Simulation summary

## monoclinic HfO<sub>2</sub>, Sn dopant on a Hf site complexed with a Sc dopant on a Hf site, charge 0, spin 1/2, about C1 symmetry, nucleus: Sn with 7 O at 2.03 to 2.42 Å, part of the defect, 5.83 Å from the atom with the most spin
PBEsol on HSE06 geometries results
spin density integrated over the atom's Voronoi cell: 0.000 electrons

## AlN, H interstitial complexed with a Ga dopant on an Al site, charge 0, spin 1/2, about Cs symmetry, nucleus: Ga with 4 N at 1.94 to 1.95 Å, part of the defect, 2.46 Å from the atom with the most spin
PBEsol on HSE06 geometries results
remark: this charge is never the stable one
spin density integrated over the atom's Voronoi cell: 0.001 electrons

## Si, Fe interstitial complexed with Au on a lattice site, charge +1, spin 1, about Cs symmetry, nucleus: Si with 3 Si at 2.36 to 2.38 Å, 1 Au at 2.49 Å and 1 Fe at 2.57 Å, 2.57 Å from the atom with the most spin, mean of 2 alike
DD-PBE0 on HSE06 geometries results
remark: may be spin-contaminated
spin density integrated over the atom's Voronoi cell: -0.037 electrons

## tetragonal SrTiO<sub>3</sub>, Co dopant on a Ti site, charge -1, spin 2, about C1 symmetry, nucleus: Ti with 6 O at 1.87 to 2.06 Å, 3.88 Å from the atom with the most spin
r2SCAN on HSE06 geometries results
remark: the ground state is unsure; some of the distortion may be the host's own
spin density integrated over the atom's Voronoi cell: 0.015 electrons

## alpha-Al<sub>2</sub>O<sub>3</sub> [R-3c], Si dopant on an Al site complexed with a Si dopant on an Al site, charge +1, spin 1/2, about C1 symmetry, nucleus: Si with 6 O at 1.70 to 1.89 Å, part of the defect, 3.77 Å from the atom with the most spin
r2SCAN on HSE06 geometries results
remark: this charge is never the stable one
spin density integrated over the atom's Voronoi cell: 0.007 electrons

## GaN, Rh interstitial, charge +1, spin 1, about C3v symmetry, nucleus: Rh with 6 N at 2.22 to 2.43 Å and 6 Ga at 2.29 to 2.61 Å, part of the defect and with the most spin
hybrid DFT (HSE06) results
spin density integrated over the atom's Voronoi cell: 1.407 electrons
PAW-sphere s spin population of the atom: 0.001 electrons
p-projected spin magnetization within the atom's PAW sphere: 0.001 electrons
N<sub>d</sub>↑ − N<sub>d</sub>↓ in the atom's PAW sphere: 1.389 electrons

## diamond (C), Be on a lattice site complexed with Al on a lattice site, charge +1, spin 1, about C3v symmetry, nucleus: C with 4 C at 1.53 to 1.54 Å, 2.42 Å from the atom with the most spin, mean of 6 alike
r2SCAN on HSE06 geometries results
spin density integrated over the atom's Voronoi cell: 0.032 electrons

## cubic Y<sub>2</sub>O<sub>3</sub>, F dopant on an O site complexed with a Ca dopant on an Y site, charge -1, spin 1/2, on the Y site with 6 O at a mean 2.28 Å, about C1 symmetry, nucleus: Y with 5 O at 2.23 to 2.35 Å and 1 F at 2.34 Å, with the most spin
PBEsol on HSE06 geometries results
spin density integrated over the atom's Voronoi cell: 0.137 electrons

## GaP, Ga monovacancy complexed with an O dopant on a P site, charge 0, spin 1, about C3v symmetry, nucleus: Ga with 4 P at 2.36 to 2.39 Å, 2.36 Å from the atom with the most spin, mean of 6 alike
PBEsol on HSE06 geometries results
spin density integrated over the atom's Voronoi cell: 0.022 electrons

## HfZrO<sub>4</sub> [Pc], Y dopant on a Zr site complexed with a La dopant on a Zr site, polar orthorhombic phase, Hf and Zr in alternate (001) planes, charge -1, spin 1/2, about C1 symmetry, nucleus: Hf with 7 O at 2.03 to 2.29 Å, 4.04 Å from the atom with the most spin
DD-PBE0 on HSE06 geometries results
remark: this charge is never the stable one
spin density integrated over the atom's Voronoi cell: 0.008 electrons

## 4H-SiC, Sc dopant on a Si site complexed with a F dopant on a C site, 4H polytype, charge +1, spin 1/2, on the hexagonal site of C and the quasi-cubic site of Si, about Cs symmetry, nucleus: Si with 4 C at 1.87 to 1.90 Å, 2.89 Å from the atom with the most spin
PBEsol on HSE06 geometries results
spin density integrated over the atom's Voronoi cell: 0.028 electrons

## beta-Ga<sub>2</sub>O<sub>3</sub> [C2/m], Li dopant on a Ga site complexed with a F dopant on an O site, charge +1, spin 1, on the Ga site with 4 O at a mean 1.84 Å and the O site with 3 Ga at a mean 1.91 Å, about Cs symmetry, nucleus: Ga with 6 O at 1.93 to 2.07 Å, 2.01 Å from the atom with the most spin, mean of 2 alike
r2SCAN on HSE06 geometries results
spin density integrated over the atom's Voronoi cell: -0.007 electrons